Simulation summary

tetragonal MnGa(110)/tetragonal BiOF(001) by r²SCAN+rVV10 (remark: this method failed a lab check: work of separation) => ideal work of separation 1.02 J m⁻²
cubic KBr(100) on orthorhombic K₂S₃(010) by r²SCAN+rVV10 with HSE06 band edges => ΔEv (KBr relative to K₂S₃) -2.32 eV, ΔEc (KBr relative to K₂S₃) 0.824 eV